First-principles data

Ti<sub>2</sub>SbTe<sub>2</sub> (R-3m), neutral tellurium self-interstitial, 35-atom host supercell; vdW-DF-C09; density of states within about 0.4 eV of the Fermi level 0.734 states/eV per atom
MgTiIrAl (F-43m), (110)-oriented surface, 17.5 Å slab; DFT (PBEsol); work function 4.13 eV
Ca2IrB (R3m), neutral B vacancy, 28-atom cell, from the pure elements; mBEEF (remark: doubtful: it includes the strain energy of another functional's geometry); defect formation energy 1.33 eV
GeBi<sub>4</sub>S<sub>7</sub> (Cm), arsenic at the bismuth position (site 2 of 4), 1-in-12 replacement; rVV10; substitution energy 0.64 eV
TlCuHfS<sub>3</sub> (Cmcm), (110)-oriented surface, 7.1 Å slab; DFT (PBEsol); surface energy 0.54 J/m²
HgZn<sub>3</sub>Se<sub>4</sub> (Cm); SevenNet-0+D3(BJ) (machine-learned potential); shear modulus (Hill average) 16.92 GPa; Young's modulus (Hill average) 46.30 GPa; Poisson's ratio (Hill average) 0.368
Y<sub>8</sub>BTe<sub>4</sub>S<sub>3</sub> (R-3m), carbon at the sulfur position, 1-in-6 replacement; r2SCAN meta-GGA; density of states within about 0.4 eV of the Fermi level 0.321 states/eV per atom
Ca4Al6O13 (I-43m), Hg substituting for Al, 1 in 12; LAK; calculated widest gap near the Fermi level 3.326 eV; calculated gap between filled and empty levels 0.000 eV
CoNiAs (P-62m), (10-10) surface, 10.4 Å film; HSE06 hybrid DFT; work function 4.85 eV
(010) CrIn2TeO8 surface (No. 65), 10.3 Å thick; DFT (PBEsol); net moment 0.17 μB per atom
PtPdAgB (R3m), (11-20) surface, 9.2 Å film; BLYP; work function 4.19 eV
Hf<sub>2</sub>ZrSnSe<sub>7</sub>S (Cm); r2SCAN+rVV10; energy of formation -1.27 eV per atom